Calculated properties

- [TiO(H2O)5]²⁺(aq) + C6H5NO2(aq) ⇌ [TiO(C6H5NO2)(H2O)4]²⁺(aq) + H2O, ligand, in any protonation state: picolinate: LC-ωPBE-D3(BJ)/SMD//B3LYP-D4 with no outer waters (remark: not checked against measurements, and ωB97M-V/SMD's mean absolute error on binding constants is 9.3 log units) log Keq at 25 °C 4.1
- reaction [Hf(C2O4)(OH)4]²⁻ + C2H2O4 ⇌ [Hf(C2O4)2(OH)2(H2O)]²⁻ + H2O in aqueous solution, ligand, in any protonation state: oxalate: PBE0-D3(BJ)/SMD//B3LYP-D4 with no outer waters (remark: not checked against measurements, and ωB97M-V/SMD's mean absolute error on binding constants is 9.3 log units) log Keq at 25 °C 18.0